{"formula": "cubic K2LiAlH6", "sg": "#225", "xc": "LDA", "theoretical bandgap energy [eV]": 2.33}
{"formula": "cubic Rb2LiAsF6", "sg": "#225", "xc": "LDA", "theoretical bandgap energy [eV]": 4.50}
{"formula": "C3Si7", "sg": "Imm2", "xc": "HSE06", "theoretical bandgap energy [eV]": 0.00}
{"formula": "orthorhombic RuP", "sg": "#63", "xc": "HSE12s+SOC", "theoretical bandgap energy [eV]": 0.00}